First-principles data

At the PBEsol on HSE06 geometries level, the Sn_Si–Cu_i complex in low quartz (SiO2) (spin-1/2 center with charge 0 and roughly C1 symmetry) (remark: this charge is never the stable one) shows a total net spin on copper atoms of 0.04 electrons, a total net spin on oxygen atoms of 0.54 electrons, a total net spin on silicon atoms of 0.02 electrons and a total net spin on tin atoms of 0.41 electrons.

At the HISS level, In_Hf in HfO2 (Pca21) (spin state with total moment 2 μB for defect charge +1 and 1 μB for defect charge 0) (remark: the same atoms are lower as another defect; such values missed their lab check) shows an emission FWHM at 0 K for electron capture in charge state +1 of 0.56 eV.